{"formula": "Mg2MnSnO6", "sg": "R3, #146", "xc": "r2SCAN+U", "net spin moment [μB/atom]": 0.3}
{"formula": "Tl4CePu3O12", "sg": "C2/m, #12", "xc": "r2SCAN+U", "net spin moment [μB/atom]": 0.0}
{"formula": "Rb2CaCuF6", "sg": "P4/mmm", "xc": "r2SCAN", "net spin moment [μB/atom]": 0.0}
{"formula": "La6MgGa", "sg": "I4/mmm, #139", "xc": "r2SCAN", "net spin moment [μB/atom]": 0.0}
{"formula": "CrMnCoGe", "sg": "F-43m, #216", "xc": "r2SCAN", "net spin moment [μB/atom]": 0.5}
{"formula": "Na8I3Br4", "sg": "C2/m, #12", "xc": "r2SCAN+rVV10", "net spin moment [μB/atom]": 0.1}
{"formula": "MgMnTi2O6", "sg": "R3, #146", "xc": "r2SCAN+U", "net spin moment [μB/atom]": 0.0}
{"formula": "TiV2Cr", "sg": "Immm", "xc": "r2SCAN", "net spin moment [μB/atom]": 0.0}
{"formula": "Sc3HfCu2", "sg": "P4/mmm, #123", "xc": "r2SCAN", "net spin moment [μB/atom]": 0.0}
{"formula": "NaCo(CO3)(SO4)", "sg": "P1, #1", "xc": "r2SCAN+U", "net spin moment [μB/atom]": 0.0}
{"formula": "Yb5CuSn3", "sg": "P63/mcm, #193", "xc": "r2SCAN", "net spin moment [μB/atom]": 0.0}
{"formula": "Sr2Co2As2N", "sg": "C2/m, #12", "xc": "r2SCAN", "net spin moment [μB/atom]": 0.0}